Computed values

compound & space group & case & method & remark & result \\
\hline
GeSi2N4 & Imma & (001) in-plane biaxial strain of -2.4% & DFT (PBE) & doubtful & strain-induced change in total energy 17.83 meV/atom \\
Mn3Co3Sn2 & Amm2 & -1% biaxial strain in the (001) plane & CHGNet 0.3.0 (machine-learned potential) & - & strain-induced change in total energy 0.903 meV/atom; mean in-plane stress (negative in compression) -1.026 GPa \\
Al4TiC4 & P-3m1 & +1% [1-100] uniaxial strain & PET-OMat-S (machine-learned potential) & - & strain-induced change in total energy 0.996 meV/atom; σ_uniaxial (tensile > 0) 2.820 GPa \\
C-type lutetium pyrosilicate & - & -2.4% [100] uniaxial strain & DFT (PBEsol) & - & strain-induced change in total energy 5.118 meV/atom; σ_uniaxial (tensile > 0) -5.198 GPa \\
Ga2PAs & P-4m2 & +1.5% shear strain between [110] and [001] & DFT-LDA & - & strain-induced change in total energy 0.916 meV/atom; shearing stress 0.925 GPa \\
aluminum nitride & - & 2D sheet, +0.8% in-plane biaxial strain & DFT (PBE) & - & strain-induced change in total energy 3.165 meV/atom; mean normal membrane stress (tension positive) 1.605 N/m \\
C40 niobium disilicide & P6422 & (0001) in-plane biaxial strain of -3.6% & MACE-MPA-0 (machine-learned potential) & - & strain-induced change in total energy 50.55 meV/atom; mean in-plane stress (negative in compression) -16.57 GPa \\
GeSi3O8 & P2/m & +2% biaxial strain parallel to (001), zero out-of-plane strain & PET-OMat-S (machine-learned potential) & - & strain-induced change in total energy 13.37 meV/atom; mean in-plane stress (negative in compression) 12.13 GPa \\
cubic lanthanum aluminum oxide & Pm-3m & +2% [110] uniaxial strain & PET-OMAD-S (machine-learned potential) & - & strain-induced change in total energy 4.643 meV/atom; σ_uniaxial (tensile > 0) 6.532 GPa \\
MgZnO2 & R3m & +2% biaxial strain in the (0001) plane & PET-OMat-S+D3(BJ) (machine-learned potential) & - & strain-induced change in total energy 7.045 meV/atom; mean in-plane stress (negative in compression) 4.697 GPa \\
InGaAl4N6 & Cm & -0.75% [100] uniaxial strain & DFT (PBEsol) & - & strain-induced change in total energy 0.557 meV/atom; σ_uniaxial (tensile > 0) -1.989 GPa \\
RuNiGe2 & P4/mmm & (001) in-plane biaxial strain of +1.5% & SevenNet-0 (machine-learned potential) & - & strain-induced change in total energy 1.563 meV/atom; mean in-plane stress (negative in compression) 1.109 GPa \\
Na2BiSbO6 & R3 & (0001) in-plane biaxial strain of -0.5% & SCAN & - & strain-induced change in total energy 0.637 meV/atom; mean in-plane stress (negative in compression) -1.406 GPa \\
Ga2AlAs3 & Imm2 & +0.8% biaxial strain in the (001) plane & DFT (PBEsol) & - & strain-induced change in total energy 0.943 meV/atom; mean in-plane stress (negative in compression) 0.864 GPa \\
Ti8BiO7 & Cmmm & (001) in-plane biaxial strain of +2.4% & MACE-MPA-0 (machine-learned potential) & - & strain-induced change in total energy 7.719 meV/atom; mean in-plane stress (negative in compression) 3.909 GPa \\
HgCdC2O6 & R-3 & +4.5% biaxial strain in the (0001) plane & PET-OMat-S+D3(BJ) (machine-learned potential) & - & strain-induced change in total energy 21.17 meV/atom; mean in-plane stress (negative in compression) 6.344 GPa \\